Computed values

[PBEsol] hexagonal cobalt (Co) (P6_3/mmc, hexagonal), unsupported (0001) film with a thickness of 0.79 nm, made, slab of 4 atomic layers, ordered H adlayer (9.6 atoms/nm²) on the top surface: vertical distance of hydrogen above the slab's uppermost atom = 0.94 Å, closest contact distance from adsorbed hydrogen to any cobalt atom = 1.69 Å